Simulation summary

Q: What does LAK on r2SCAN geometries give for an O atom (bonded to 1 Ga and 3 Zn; 3.14 Å from the defect) at an O vacancy holding one H (charge +1; as H on metal; the missing O was bonded to 1 In, 1 Ga and 1 Zn; nearest metals Zn at 1.9 Å, In at 2.1 Å, Ga at 2.7 Å, Zn at 3.4 Å and Zn at 3.4 Å) in amorphous InGaZnO4 with a low mass density of 5.53 g cm⁻³ (remark: such values missed their lab check; a learned potential made the glass; includes a lasting rearrangement of the glass)?
A: The quadrupole coupling C_Q of ¹⁷O is -2.70 MHz.